Mg3WN4 in I-43m, cubic was studied in HSE06, where its calculated band gap equals 2.41 eV.